First-principles data

Q: What does r2SCAN ΔSCF on r2SCAN+rVV10 geometries give for a C atom (bonded to 2 H and 2 C; C-C 1.52 to 1.53 Å) of intact adsorbed BuPO3H2 on clean Mo(110) surface (coverage 0.65 per nm²) (remark: its lab check passed, but had no case like this)?
A: The C 1s binding energy (referenced to the Fermi level, calibrated to one measured line) is 284.95 eV.

Task: estimate the r2SCAN ΔSCF on r2SCAN+rVV10 geometries result for a C atom (in C9H17N2Zr; bonded to H, 2 C and Zr; one of 5 alike) of the adsorbed product of the step ZrCp(NMe2)3 → Zr(C5H5)(NMe2)2* + NMe2* on bare TiN(100) (coverage 0.86 per nm²) (remark: its lab check passed, but had no case like this; the program warned about the relaxation's electronic state; the product may have lower forms).
Answer: C 1s binding energy (referenced to the Fermi level, calibrated to one measured line) 285.23 eV

Q: What does r2SCAN ΔSCF on r2SCAN+rVV10 geometries give for a C atom (bonded to 3 H and Ga; one of 3 alike) of intact adsorbed GaMe3 on AlN (10-10) face with all top aluminum sites singly occupied by OH and all top nitrogen sites singly occupied by hydrogen (coverage 1.08 per nm²) (remark: its lab check passed, but had no case like this; the surface is metastable, as it has a lower form)?
A: The C 1s BE (vs. E_vac of the adsorbate-free surface, one-point calibration to experiment) is 287.91 eV.

Task: estimate the r2SCAN ΔSCF on r2SCAN+rVV10 geometries result for a C atom (in C6H16N2Zr; bonded to 3 H and C; one of 2 alike) of the adsorbed product of the step O-H* + O-Zr(NEtMe)3* → (O)2Zr(NEtMe)2* + HNEtMe (earlier: Zr(NEtMe)4 binds at O-H and loses NEtMe as HNEtMe) on a-InGaZnO4 functionalized with OH at 6.9 groups/nm² (coverage 0.86 per nm²) (remark: its lab check passed, but had no case like this; one small patch, and a learned potential made the glass; the surface is metastable, as it has a lower form; the product may have lower forms).
Answer: C 1s BE (vs. E_vac of the adsorbate-free surface, one-point calibration to experiment) 289.15 eV